Simulation summary

Formula  Space group  Method  Mean separation ⟨d⟩ between lead and its 8 closest neighbors [Å]
SrPbGeSe4  Ama2, no. 40  DFT (r2SCAN)  3.316